crystal & system & functional & mean distance to the nearest neighbour [Å] & height between the outermost atoms [Å] & shortest distance from Ta to its first shell of neighbours [Å] & longest distance from Ta to its first shell of neighbours [Å] \\
\hline
TaWSe4 & sheet, +4.8% uniaxial strain along a shortest lattice vector, other dimensions held & GGA-PBE & 2.576 & 3.327 & 2.612 & 2.615 \\